| Formula | Symmetry | System | Theory | Remark | Mean outward shift of the defect site's first shell of neighbours [Å] | Largest shift of a host atom [Å] |
|---|---|---|---|---|---|---|
| 3R-ZnIn2S4 | - | point defect Zn_{In}⁰ (4-fold site), 28-atom cell | r²SCAN+D3(BJ) | - | -0.137 | 0.203 |
| TaWSi4 | Cmmm | point defect V_{Si}⁰ (next to 5 Si, 3 Ta and 2 W), 36-atom cell | DFT (r2SCAN) | - | 0.007 | 0.086 |
| Si2CO6 | C2 | point defect Si_{C}⁰, 36-atom cell | DFT (PBE) | - | 0.214 | 0.223 |
| TiIrSi2 | P21/m | point defect V_{Ti}⁰, 32-atom cell | DFT (r2SCAN) | - | -0.100 | 0.482 |
| In6N2As3Sb | P3m1 | neutral N vacancy (site 2 of 2), 36-atom cell | DFT (LDA) | - | -0.017 | 0.949 |
| Mg3CdZn2O6 | P3m1 | point defect V_{Zn}⁰ (site 2 of 2), 36-atom cell | DFT (PBE) | - | 0.395 | 0.461 |
| TiMo2CrB4 | Amm2 | point defect V_{Mo}⁰, 24-atom cell | DFT (PBE) | - | -0.022 | 0.069 |
| L11 AgSbTe2 | - | point defect Ag_{Sb}⁰, 28-atom cell | DFT (PBEsol) | - | -0.084 | 0.105 |
| Au3Ag | C2/m | point defect V_{Ag}⁰, 36-atom cell | DFT (PBEsol) | - | -0.042 | 0.063 |
| NiPO3 | C2/m | point defect Ni_{P}⁰, 30-atom cell | rev-vdW-DF2 | not the ground state | -0.182 | 0.884 |
| In6NP5 | P2 | neutral In-on-P antisite (site 3 of 3), 24-atom cell | DFT (PBE) | - | 0.132 | 0.184 |
| ordered Mg0.75Zn0.25O | R-3m | point defect V_{Mg}⁰ (site 2 of 2), 32-atom cell | DFT (PBEsol) | - | 0.110 | 0.110 |
| LaAlSi | I41md | point defect Al_{La}⁰, 30-atom cell | DFT (r2SCAN) | - | -0.264 | 1.615 |
| Mo3GeSi5 | Fmm2 | point defect V_{Mo}⁰ (next to 1 Ge and 9 Si), 27-atom cell | DFT (r2SCAN) | - | -0.020 | 0.106 |
| NiSnO2Cl2 | Pmm2 | point defect V_{Cl}⁰ (next to 2 Ni), 24-atom cell | rev-vdW-DF2 | - | 0.003 | 0.185 |
| SnPbTe2 | P4/nmm | point defect V_{Pb}⁰, 32-atom cell | DFT (PBEsol) | - | -0.022 | 0.114 |
| Na3SbO3 | I-43m | point defect V_{Na}⁰, 28-atom cell | DFT (PBEsol) | - | 0.134 | 0.276 |
| Zn2SeTe | R3m | neutral Te vacancy, under +0.5% of biaxial strain in the (0001) plane ({111} on the underlying cubic axes), 28-atom cell | DFT (PBEsol) | - | -0.392 | 0.756 |
| AgCd2CCl | Pm | point defect V_{Cl}⁰, 30-atom cell | DFT (PBE) | - | -0.057 | 0.681 |
| TaTi3Se8 | P-3m1 | neutral Ti vacancy (site 2 of 2), 36-atom cell | PBE+D3(BJ) | - | -0.084 | 0.095 |
| Cd3Zn5S4Se4 | P1 | point defect Zn_{Cd}⁰ (site 1 of 3), 32-atom cell | DFT (PBEsol) | - | -0.140 | 0.161 |
| calcite CaCO3 | R-3c | point defect V_{Ca}⁰, 40-atom cell | DFT (r2SCAN) | - | 0.138 | 0.163 |
| ZrO2 | P42/nmc | neutral Zr vacancy, under -1.2% of biaxial strain in the (001) plane, 24-atom cell | DFT (PBEsol) | - | 0.048 | 0.275 |
| InGaTe2 | P2/m | neutral In vacancy (site 2 of 2), 24-atom cell | DFT (PBE) | - | 0.065 | 0.260 |
| InAl2Sb3 | P1 | neutral Al-on-In antisite (site 2 of 2), 24-atom cell | DFT (r2SCAN) | - | -0.107 | 0.125 |
| Co2NiRuSi8 | Fmmm | point defect Co_{Si}⁰, 24-atom cell | DFT (PBEsol) | - | -0.013 | 0.115 |
| rock-salt CaSe | Fm-3m | neutral Ca vacancy, 32-atom cell | DFT (PBEsol) | - | 0.053 | 0.053 |
| Y3C2I | P-3m1 | point defect V_{C}⁰, 24-atom cell | DFT (r2SCAN) | - | 0.103 | 0.106 |
| Cu2FeSSe2 | P3m1 | point defect Fe_{Cu}⁰ (next to 4 S), 36-atom cell | DFT (PBEsol) | - | -0.048 | 0.085 |
| rock-salt TaC | Fm-3m | point defect V_{Ta}⁰, 32-atom cell | DFT (PBE) | - | 0.017 | 0.065 |
| SnSi2O6 | C2/c | point defect V_{Sn}⁰, 36-atom cell | DFT (PBEsol) | - | 0.038 | 0.513 |
| WMoAl10 | P312 | neutral Al vacancy (site 4 of 5), 36-atom cell | DFT (PBEsol) | - | -0.025 | 0.137 |